compound, system, functional, remark, result
reaction [Pb(C3H4N2)(H2O)4]²⁺ ⇌ [Pb(C3H4N2)(OH)(H2O)2]⁺ + H2O + H⁺ in aqueous solution, "ligand, in any protonation state: pyrazole", r2SCAN-D4/SMD//B3LYP-D4 with no outer waters and a literature proton hydration energy, the same calculation in ωB97M-V/SMD missed its lab check; the method's mean absolute error on like measurements is 4.0 log units, −log K_a at 25 °C 3.9
reaction [Co(C2H8N2)(H2O)4]²⁺ ⇌ [Co(C2H8N2)(OH)(H2O)2]⁺ + H2O + H⁺ in aqueous solution, "ligand, in any protonation state: ethylenediamine", ωB97M-V/SMD//B3LYP-D4 with no outer waters and a literature proton hydration energy, this method missed its lab check; the method's mean absolute error on like measurements is 4.1 log units, −log K_a at 25 °C 10.1; standard Gibbs free energy change for the reaction at 25 °C 57.8 kJ mol⁻¹
the aqueous equilibrium [Ce(C3H3O4)(H2O)7]²⁺ + H2O ⇌ [Ce(C3H2O4)(H2O)8]⁺ + H⁺, "ligand, in any protonation state: malonate", PBE0-D3(BJ)/SMD//B3LYP-D4 with no outer waters and a literature proton hydration energy, the same calculation in ωB97M-V/SMD missed its lab check; the method's mean absolute error on like measurements is 4.1 log units, −log K_a at 25 °C 4.6
the aqueous equilibrium [Si(C2HO4)(OH)3(H2O)] ⇌ [Si(C2O4)(OH)3]⁻ + H2O + H⁺, "ligand, in any protonation state: oxalate", ωB97M-V/SMD//B3LYP-D4 with 12 explicit outer waters, this method missed its lab check; the method's mean absolute error on like measurements is 1.6 log units, −log K_a at 25 °C -2.5; standard Gibbs free energy change for the reaction at 25 °C -14.4 kJ mol⁻¹
the aqueous equilibrium [Cd(H2O)7]²⁺ ⇌ [Cd(OH)(H2O)5]⁺ + H2O + H⁺, -, r2SCAN-D4/SMD//B3LYP-D4 with no outer waters and a literature proton hydration energy, the same calculation in ωB97M-V/SMD missed its lab check; the method's mean absolute error on like measurements is 4.0 log units, −log K_a at 25 °C 9.4
dissociation of aqueous [TaF(OH)4(H2O)] into H⁺ and [TaF(OH)5]⁻, -, PBE0-D3(BJ)/SMD//B3LYP-D4 with no outer waters and a literature proton hydration energy, the same calculation in ωB97M-V/SMD missed its lab check; the method's mean absolute error on like measurements is 4.1 log units, −log K_a at 25 °C 6.4
dissociation of aqueous [Au(OH)(H2O)] into H⁺ and [Au(OH)2]⁻, -, ωB97M-V/SMD//B3LYP-D4 with 12 explicit outer waters, this method missed its lab check; the method's mean absolute error on like measurements is 1.6 log units, −log K_a at 25 °C 8.8; standard Gibbs free energy change for the reaction at 25 °C 50.3 kJ mol⁻¹
dissociation of aqueous [Ir(OH)4(H2O)2] into H⁺ and [Ir(OH)5(H2O)]⁻, -, ωB97M-V/C-PCM//B3LYP-D4 with no outer waters and a literature proton hydration energy, the same calculation in ωB97M-V/SMD missed its lab check, −log K_a at 25 °C 5.6